DFT results

compound & symmetry & system & theory & remark & calculated smallest direct gap [eV] \\
\hline
Cu2SiSe3 & P2_1/c & (001) biaxial strain, ε = +1.5% & HLE17 & - & 1.544 \\
Lu2NBi & P4/nmm & - & HSE & doubtful: the k-points may have missed a band edge, or a crossing of bands & 0.167 \\
Sr2TeSeV4O16 & C2/m & - & ωB97X & - & 7.284 \\
Na2CsPSe4 & I-42m & - & DD-PBE0 & - & 3.319 \\